compound & system & functional & remark & vertical level above valence band of amorphous ZrO2 (charge 0 to +1) [eV] & relaxation energy after the vertical transition (charge 0 to +1) [eV] & mass-weighted displacement ΔQ between the charge states (+1/0) [amu^½ Å] \\
\hline
an O vacancy near the interface of amorphous ZrO2 on amorphous Al2O3 & 3.0 Å into the amorphous Al2O3 from interface 1, at a site bonded to 3 Al & HSE06 & one site in one model; a metastable level; this method missed its lab check; includes rebonding & 2.21 & 1.68 & 6.8 \\